DFT-r2SCAN predicts that enargite (Cu<sub>3</sub>AsS<sub>4</sub>) has a density of 4.52 g/cm³, an E<sub>compound</sub> − E<sub>competing</sub> phases of 24 meV per atom and an atomization energy per atom of 3.58 eV/atom. Measurements on Cu3AsS4 (Pmn21) find a density of 4.463 g/cm³ (enargite, 299 K).
DFT-r2SCAN predicts that the (110) facet of c-BP has an ionisation energy of 5.68 eV.
r2SCAN+U+rVV10 gives CuNO<sub>3</sub> [Cc, no. 9] a theoretical band gap E<sub>g</sub> of 2.04 eV.
r2SCAN+U predicts that Mo7Si15BAsO48 [P1] has a formation enthalpy of -2.61 eV/atom.
DFT-HSE06 predicts that BeAs<sub>2</sub>O<sub>6</sub> [C2, no. 5] has a volume of 12.4 Å^3/atom.
HSE06+D3 gives Cu2SiSe2S [Cmc21] a theoretical band gap E<sub>g</sub> of 2.02 eV.
DFT-r2SCAN predicts that magnesium scandium nitride (Mg<sub>3</sub>Sc<sub>7</sub>N<sub>9</sub>) [Amm2, no. 38] has a volume of 11.8 Å^3/atom.
DFT-r2SCAN gives a H<sub>i</sub> center in potassium molybdenum nitride (KMo<sub>6</sub>N<sub>9</sub>) [P-62m, no. 189] a change in total cell magnetisation on addition of one hydrogen atom of 0.00 Bohr magnetons.
r2SCAN+rVV10 predicts that potassium sodium copper telluride (K<sub>6</sub>NaCu<sub>7</sub>Te<sub>7</sub>) [P6<sub>3</sub>/m, no. 176] has a total magnetic moment per atom of 0.00 μB per atom.
DFT-r2SCAN predicts that gold titanium nitride (Au<sub>3</sub>Ti<sub>7</sub>N<sub>5</sub>) [P3m1, no. 156] has a volume of 12.1 Å^3/atom.
DFT-r2SCAN gives silver gold scandium oxide (AgAu<sub>6</sub>Sc<sub>7</sub>O<sub>14</sub>) [P-1, no. 2] a density of 7.86 g/cm³, an E<sub>compound</sub> − E<sub>competing</sub> phases of 11 meV per atom and an atomization energy per atom of 5.69 eV/atom.
DFT-r2SCAN predicts that scandium hafnium nitride (ScHf<sub>2</sub>N<sub>3</sub>) [P6<sub>3</sub>/mmc, no. 194] has a volume of 11.7 Å^3/atom.
DFT-r2SCAN predicts that intermetallic VRu<sub>2</sub>Ir<sub>2</sub> [C2/c, no. 15] has a root mean square Fermi velocity of 3.31 10⁵ m/s, an ω<sub>p</sub> (E ∥ a) of 3.77 eV, a plasma frequency ω<sub>p</sub> along b of 4.17 eV and a plasma frequency along the c axis of 4.14 eV.
r2SCAN+rVV10 gives the (120) facet of Al<sub>3</sub>InMg<sub>2</sub>Te<sub>4</sub>Se<sub>4</sub> [P2, no. 3] a surface energy σ of 0.60 J/m².
DFT-PBEsol gives Ga<sub>4</sub>Hf<sub>2</sub>Mg<sub>2</sub>Sc<sub>5</sub>B<sub>16</sub> [R-3m, no. 166] a theoretical band gap E<sub>g</sub> of 0.00 eV.
DFT-r2SCAN gives scandium titanium nitride (ScTiN) [F-43m, no. 216] a total magnetic moment per atom of 0.00 μB per atom.
DFT-r2SCAN gives PaCuSi [P63/mmc] a shear modulus of elasticity of 87 GPa and an elastic modulus of 216 GPa.
r2SCAN+U gives manganese aluminum chromium oxide (MnAl<sub>3</sub>Cr<sub>4</sub>O<sub>12</sub>) [P-1, no. 2] a formation enthalpy of -2.68 eV/atom.
r2SCAN+U+rVV10 gives V2OF8 [Cc] a theoretical smallest direct gap of 2.51 eV.
DFT-r2SCAN gives potassium bismuth telluride (KBiTe<sub>2</sub>) [C2/c, no. 15] a theoretical smallest direct gap of 1.40 eV.
DFT-r2SCAN gives Ni<sub>5</sub>SiBi [I4/mmm, no. 139] a bulk modulus of 142 GPa.
DFT-HSE06 predicts that LuSc2SbO7 [Cmcm] has a theoretical band gap E<sub>g</sub> of 5.26 eV.
DFT-r2SCAN predicts that barium vanadium carbide (BaV<sub>4</sub>C<sub>4</sub>) [P-42m, no. 111] has a maximum magnetic moment on an individual atom of 0.32 Bohr magnetons, a spontaneous magnetization of 0.00 T, a spin polarization ratio at the Fermi energy (absolute value) of 0.00 % and an energy advantage of parallel spin alignment over the best alternative arrangement of -7 meV per magnetic atom.
HSEsol gives Sb2SiO5 [Cmc21] a total magnetic moment per atom of 0.00 μB per atom.